Simulation summary

crystal & space group & functional & lowest optical phonon at the zone centre (negative if imaginary) [cm⁻¹] \\
\hline
ordered Cd0.5Hg0.5Se0.5Te0.5 & Pm, monoclinic & MACE-MPA-0 (machine-learned potential) & 22.21 \\